crystal  space group  case  method  remark  ΔV_rel (q = -2, EF = EV) [Å3]  charge-state -2 relaxation volume, Fermi level pinned to the conduction band edge [Å3]  slope of defect formation energy vs. (001) biaxial tensile strain, charge state -2, Fermi level at VBM [meV/%]  strain derivative of the defect formation energy under uniaxial tension along [100], charge state -2, Fermi level at the VBM [meV/%]
monoclinic HfO2  P21/c  Mg on Hf's site next to S on O's site, in its lowest form at each charge  HSE  not checked against measurements  7.1  7.0  -273  -97